Simulation summary

r²SCAN+rVV10 gives a free-standing wurtzite (P6_3mc) GaN(0001) slab with 7 cation layers (2×2 cell, 3 OH⁻ on the positive face and 3 H⁺ on the negative face, 1 Al substituting Ga per 35 Å² cell, dopants in the outermost cation layer of the positive face) (remark: not checked against measurements) a dopant-induced mean bond-vector change of cation layer 1 (layers counted from the polarization's positive face) of 0.07 Å, a dopant-induced mean bond-vector change of cation layer 2 (layers counted from the polarization's positive face) of 0.02 Å, a dopant-induced mean bond-vector change of cation layer 3 (layers counted from the polarization's positive face) of 0.00 Å, a dopant-induced mean bond-vector change of cation layer 4 (layers counted from the polarization's positive face) of 0.00 Å, a dopant-induced mean bond-vector change of cation layer 5 (layers counted from the polarization's positive face) of 0.00 Å and a dopant-induced mean bond-vector change of cation layer 6 (layers counted from the polarization's positive face) of 0.00 Å.